DFT (r2SCAN) predicts that LaFe4Al8 (space group No. 139) has a largest atomic moment of 2.22 μB, a magnetisation of 0.00 T, a size of the spin polarisation at Fermi level of 0.0 % and a lead of parallel spins over the best other order of -6 meV per magnetic atom.
DFT (r2SCAN) predicts that SrTcAsF (space group P4/nmm) has a volume of 19 Å³/atom.
DFT (r2SCAN) gives Cu3Cl4 (space group P21/c) a theoretical band gap of 0.0 eV.
hybrid DFT (HSE06) gives V3SBr7 (space group No. 156) a narrowing of the HSE06 gap on aligning the spins of 0.17 eV and a HSE06 gap with parallel spins of 2.18 eV.
DFT-PBE gives KCa2IO6 (space group No. 162) a formation energy of -1.7 eV/atom.
DFT (r2SCAN) gives YbCuBi (space group P63mc) a volume of 23 Å³/atom.
DFT (r2SCAN) predicts that Gd2Zr2N3 (space group C2/m) has a net magnetic moment of 0.0 μB/atom.
a test of r²SCAN's magnetic order (no splitting calculated) predicts that Li3SrOsN3 (space group No. 148) has a mean altermagnetic splitting in HSE06 of 0.000 eV.
r²SCAN+U gives VO (space group No. 194) a density of 5.49 g/cm³ and an energy above competing phases of 26 meV/atom. When VO (NaCl structure, Fm-3m) is measured, the density is 5.6 g/cm³ (about 15% Schottky vacancies, pyknometry).
isotropic Eliashberg theory in r²SCAN predicts that Ti2MoAl (space group No. 225) has a superconducting temperature by isotropic Eliashberg theory in r2SCAN of 0.5 K.
r²SCAN+U predicts that Rb2CaNiF6 (space group No. 123) has a density of 4.08 g/cm³ and an energy above competing phases of 24 meV/atom.
DFT (r2SCAN) predicts that SrSn2As2 (space group R-3m) has a density of 5.62 g/cm³, an energy above competing phases of -26 meV/atom, a cohesive energy of 3.44 eV/atom and a states at Fermi level of 0.01 per eV per atom.
r²SCAN+U predicts that MnHfF6 (space group No. 225) has a density of 4.15 g/cm³ and an energy above competing phases of 0 meV/atom. When it is measured, the density is 4.25 g/cm³ (X-ray density, X-ray powder diffraction).
r²SCAN+rVV10 predicts that MnPS4 (space group No. 12) has a theoretical band gap of 0.0 eV.
r²SCAN+U predicts that LiV2F6 (space group No. 163) has a net magnetic moment of 0.6 μB/atom.
hybrid DFT (HSE06) gives Sr3Ho2O6 (space group No. 167) (remark: 4f levels left out) a theoretical band gap of 5.1 eV.
DFT (r2SCAN) gives Na2BaP4O12 (space group No. 125) a density of 3.22 g/cm³, an energy above competing phases of 11 meV/atom and a cohesive energy of 5.28 eV/atom.
hybrid DFT (HSE06) predicts that Ra2AcBiO6 (space group P21) has a theoretical least direct gap of 3.62 eV.
DFT (r2SCAN) predicts that CaFeO(PO4) (space group No. 14) has a formation energy of -2.6 eV/atom.
PBE linear response, mean field predicts that α-MnSe (space group No. 225) (transition: Néel) has a mean-field Néel temperature by linear response of 248 K.
DFT (r2SCAN) predicts that AgHgAuS2 (space group No. 4) (no spin) has a volume of 22 Å³/atom.
DFT (r2SCAN) gives SrRh3Pb2 (space group No. 191) a density of 10.42 g/cm³, a cohesive energy of 4.26 eV/atom and a states at Fermi level of 0.42 per eV per atom.
DFT (r2SCAN) predicts that OsAu2Be3 (space group P4/mmm) has a volume of 12 Å³/atom.
DFT-PBE predicts that TiNbRu2 (space group R-3m) has a shear modulus of 52 GPa and a Young's modulus of 146 GPa.